First-principles data

TaV2Al in P4/mmm by r²SCAN -> resistivity–mean free path product along the worst axis 36.9 ×10⁻¹⁶ Ω m²
SrLa4As5 in Immm by r2SCAN+rVV10 -> resistivity–mean free path product along the worst axis 43.0 ×10⁻¹⁶ Ω m²
Ag₃Ba₂Sb₄Sc in P-4m2, #115 by r2SCAN+rVV10 -> resistivity–mean free path product along the worst axis 141 ×10⁻¹⁶ Ω m², transport spin polarization -20 %
GaNb₄Rh₅ in Pmmm, #47 by r²SCAN -> resistivity–mean free path product along the worst axis 18.7 ×10⁻¹⁶ Ω m²
CaGa₄ in C2/m, #12 by r²SCAN -> resistivity–mean free path product along the worst axis 64.8 ×10⁻¹⁶ Ω m²
C₂GaMo₄Sn in P-6m2, #187 by r²SCAN -> resistivity–mean free path product along the worst axis 20.3 ×10⁻¹⁶ Ω m²
Al₅GaRh₆ in Cmmm, #65 by r²SCAN -> resistivity–mean free path product along the worst axis 18.2 ×10⁻¹⁶ Ω m²
NaRbTl₄ in P6/mmm, #191 by r²SCAN -> resistivity–mean free path product along the worst axis 68.9 ×10⁻¹⁶ Ω m²
Cu₅La₂Zn₁₂ in R-3m, #166 by r²SCAN -> resistivity–mean free path product along the worst axis 18.0 ×10⁻¹⁶ Ω m²
LaMg16Al12 in R3m by r²SCAN -> resistivity–mean free path product along the worst axis 25.2 ×10⁻¹⁶ Ω m²
AlCu₅Ni₆ in Immm, #71 by r²SCAN -> resistivity–mean free path product along the worst axis 10.9 ×10⁻¹⁶ Ω m²
NiPRh in P4/nmm, #129 by r²SCAN -> resistivity–mean free path product along the worst axis 34.8 ×10⁻¹⁶ Ω m²
CaGaRh₃Sn in P-6m2, #187 by r²SCAN -> resistivity–mean free path product along the worst axis 32.1 ×10⁻¹⁶ Ω m²
TiCoAl2 in P4/mmm by r²SCAN -> resistivity–mean free path product along the worst axis 20.6 ×10⁻¹⁶ Ω m²
AlCuPt₂Y in I-4m2, #119 by r²SCAN -> resistivity–mean free path product along the worst axis 14.4 ×10⁻¹⁶ Ω m²
La8PdAs3Te4 in R-3m by r2SCAN+rVV10 -> resistivity–mean free path product along the worst axis 51.3 ×10⁻¹⁶ Ω m², transport spin polarization -5 %
Bi₂La₄PTe in P2/m, #10 by r2SCAN+rVV10 -> resistivity–mean free path product along the worst axis 35.7 ×10⁻¹⁶ Ω m²
CaGa₂MgPd₂ in P-3m1, #164 by r²SCAN -> resistivity–mean free path product along the worst axis 21.3 ×10⁻¹⁶ Ω m²
F₁₂PaPu₂ in C2/m, #12 by r2SCAN+U -> resistivity–mean free path product along the worst axis 576 ×10⁻¹⁶ Ω m², transport spin polarization 100 %
ZrCoH3 in Cmcm by r²SCAN -> resistivity–mean free path product along the worst axis 50.8 ×10⁻¹⁶ Ω m²
Ag5Au6In in Immm by r²SCAN -> resistivity–mean free path product along the worst axis 10.8 ×10⁻¹⁶ Ω m²
CaIn₅Ir₂ in Immm, #71 by r²SCAN -> resistivity–mean free path product along the worst axis 22.2 ×10⁻¹⁶ Ω m²
InPt₉Sb₂ in P4/mmm, #123 by r²SCAN -> resistivity–mean free path product along the worst axis 41.7 ×10⁻¹⁶ Ω m²
CaGa₂In₆ in C2/m, #12 by r²SCAN -> resistivity–mean free path product along the worst axis 22.4 ×10⁻¹⁶ Ω m²